First-principles data

Task: estimate the rev-vdW-DF2+SOC result for ReTe2 in P-6m2 (constrained to the WTe2 lattice) (remark: doubtful).
Answer: net moment 0.04 μB/atom

Task: estimate the MS-B86bl result for C23H12F3NO6Te4 in P-1.
Answer: hole mass (harmonic mean over directions) 2.010 m_e